{"formula": "Ga_Ge substitutional defect with 3 Ti, 2 Ge and 1 Si nearest neighbors at site 4 in plane 1 of Si0.5Ge0.5/a-Ti0.50(Si,Ge)0.50 interface sample 9", "xc": "r2SCAN (VASP, relaxed, force limit: 0.01)", "dopant segregation energy referenced to the bulk [eV]": -0.534, "electron Schottky barrier shift Δφ_Bn [eV]": 0.135, "volume change on adding the dopant [Å³]": -2.58}
{"formula": "S_Si at the a-Ti0.33Si0.67/Si contact (plane 1, site 1, 4 Si neighbours, sample 4)", "xc": "PET-MAD (a learned potential, unrelaxed)", "dopant segregation energy referenced to the bulk [eV]": -0.949}
{"formula": "P in a void of the film (site 2, with 3 Zr and 3 Si as neighbours) at a contact of amorphous Zr0.50Si0.50 on Si, sample 2", "xc": "HSE06 with spin–orbit coupling", "dopant segregation energy referenced to the bulk [eV]": -1.64, "electron Schottky barrier shift Δφ_Bn [eV]": 0.180}
{"formula": "substitutional Sb on Ge site 3 of plane 2, with 1 Ge and 3 Si nearest neighbors, in sample 11 of an amorphous Ti0.50(Si,Ge)0.50 contact to Si0.5Ge0.5", "xc": "r2SCAN (VASP, relaxed, spin orbit: False)", "dopant segregation energy referenced to the bulk [eV]": -0.699, "electron Schottky barrier shift Δφ_Bn [eV]": -0.674, "volume change on adding the dopant [Å³]": 6.06}